DFT results

DFT-r2SCAN gives orthorhombic Zn-Al compound Zn3Al (space group No. 47) an average partial charge on zinc by Bader partitioning of -0.20 e and an average partial charge on aluminum by Bader partitioning of 0.59 e. DFT-r2SCAN gives hexagonal Sr-Ca compound Sr2Ca7 (space group No. 189) an average partial charge on strontium by Bader partitioning of 0.42 e and an average partial charge on calcium by Bader partitioning of -0.12 e. DFT-r2SCAN gives cubic vanadium cobalt antimonide VCoSb (space group No. 216) an average partial charge on vanadium by Bader partitioning of 1.06 e, an average partial charge on cobalt by Bader partitioning of -0.74 e and an average partial charge on antimony by Bader partitioning of -0.32 e. r²SCAN+rVV10 predicts that rhombohedral YLaAsTe (space group No. 160) has an average partial charge on lanthanum by Bader partitioning of 1.55 e, an average partial charge on yttrium by Bader partitioning of 1.76 e, an average partial charge on arsenic by Bader partitioning of -1.91 e and an average partial charge on tellurium by Bader partitioning of -1.40 e. DFT-r2SCAN predicts that orthorhombic Sr-Y-In compound Sr5YIn6 (space group No. 71) has an average partial charge on strontium by Bader partitioning of 1.27 e, an average partial charge on yttrium by Bader partitioning of 1.46 e and an average partial charge on indium by Bader partitioning of -1.30 e. DFT-r2SCAN predicts that Mn3CoP4 (space group Pm) has an average partial charge on manganese by Bader partitioning of 0.71 e, an average partial charge on cobalt by Bader partitioning of 0.22 e and an average partial charge on phosphorus by Bader partitioning of -0.59 e. DFT-r2SCAN predicts that hexagonal zirconium silicide ZrSi2 (space group No. 180) has an average partial charge on zirconium by Bader partitioning of 1.38 e and an average partial charge on silicon by Bader partitioning of -0.69 e. DFT-r2SCAN gives La2YRhAl3Si2 (space group Amm2) an average partial charge on lanthanum by Bader partitioning of 1.34 e, an average partial charge on yttrium by Bader partitioning of 1.62 e, an average partial charge on rhodium by Bader partitioning of -2.90 e, an average partial charge on aluminum by Bader partitioning of 0.87 e and an average partial charge on silicon by Bader partitioning of -2.01 e. r²SCAN+rVV10 gives monoclinic Y2B6O10(OH)4·H2O (space group No. 15) an average partial charge on yttrium by Bader partitioning of 2.33 e, an average partial charge on hydrogen by Bader partitioning of 0.65 e, an average partial charge on boron by Bader partitioning of 2.43 e and an average partial charge on oxygen by Bader partitioning of -1.54 e. DFT-r2SCAN gives tetragonal Ta-Nb-V-Ru compound TaNbVRu (space group No. 99) an average partial charge on tantalum by Bader partitioning of 0.45 e, an average partial charge on niobium by Bader partitioning of 0.52 e, an average partial charge on vanadium by Bader partitioning of 0.30 e and an average partial charge on ruthenium by Bader partitioning of -1.27 e. DFT-r2SCAN gives Ca4RhAg2 (space group R-3m) an average partial charge on calcium by Bader partitioning of 1.28 e, an average partial charge on rhodium by Bader partitioning of -1.78 e and an average partial charge on silver by Bader partitioning of -1.67 e. r²SCAN+rVV10 gives monoclinic rubidium copper silver phosphide Rb4CuAgP2 (space group No. 12) an average partial charge on rubidium by Bader partitioning of 0.72 e, an average partial charge on copper by Bader partitioning of -0.08 e, an average partial charge on silver by Bader partitioning of -0.23 e and an average partial charge on phosphorus by Bader partitioning of -1.29 e. DFT-r2SCAN predicts that L-Mg2NF has an average partial charge on magnesium by Bader partitioning of 1.71 e, an average partial charge on nitrogen by Bader partitioning of -2.44 e and an average partial charge on fluorine by Bader partitioning of -0.99 e. r²SCAN+rVV10 gives Cu2MgSnTe4 (space group Pmn21) an average partial charge on copper by Bader partitioning of 0.22 e, an average partial charge on magnesium by Bader partitioning of 1.59 e, an average partial charge on tin by Bader partitioning of 0.77 e and an average partial charge on tellurium by Bader partitioning of -0.70 e. DFT-r2SCAN predicts that orthorhombic lanthanum iridium silicide La5IrSi2 (space group No. 62) has an average partial charge on lanthanum by Bader partitioning of 1.21 e, an average partial charge on iridium by Bader partitioning of -2.20 e and an average partial charge on silicon by Bader partitioning of -1.93 e. r²SCAN+U predicts that TlCa2PuCl8 (space group P2/m) has an average partial charge on thallium by Bader partitioning of 0.76 e, an average partial charge on calcium by Bader partitioning of 1.62 e, an average partial charge on plutonium by Bader partitioning of 2.09 e and an average partial charge on chlorine by Bader partitioning of -0.76 e.